DFT (PBEsol) predicts that TaP (space group P63/mmc) has a volume of 15 A^3/atom.

DFT (PBE) predicts that a (110)-oriented surface of CrVO4-III (13.8 Å thick film) has an ionization potential of 4.6 eV.

PBE+D3(BJ) gives a neutral C vacancy (site 1 of 2) in SnC (space group P63mc) (32-atom cell, Sn-rich) a formation energy of 1.9 eV.

SevenNet-0 (machine-learned potential) gives Sr4BiSb (space group I4mm) a volume of 39 A^3/atom.

DFT (PBEsol) predicts that the (001) surface of rock-salt AlAs (space group Fm-3m) (13.1 Å film) has an E_vac − EF of 4.8 eV.

DFT (PBEsol) gives SnMoS2Se2 (space group Pm) a calculated VBM–CBM gap of 0.0 eV.

PBE+D3 predicts that a (100)-oriented surface of SrHBr (space group P4/nmm) (8.4 Å thick film) (remark: doubtful: it includes the strain energy of another functional's geometry) has a γ_surf of 0.6 J/m2.

DFT-LDA predicts that a (11-20)-oriented surface of HfVN2 (space group P-6m2) (5.3 Å thick film) (remark: doubtful: it includes the strain energy of another functional's geometry) has a γ_surf of 1.8 J/m2.

DFT (PBE) predicts that TiHfCN (space group R3m) has a ΔEf of -1.3 eV per atom.

r2SCAN+D3(BJ) gives HfZrCl8 (space group P2) a ΔEf of -2.1 eV per atom.

PET-MAD-S 1.6 (machine-learned potential) predicts that the (11-20) surface of HgZnS2 (space group P3m1) (7.9 Å film) has a γ_surf of 0.3 J/m2.

DFT-LDA gives a sheet of W2MoS3Se3 (space group Cm) (1 layer) (remark: doubtful) an ionization potential of 5.6 eV.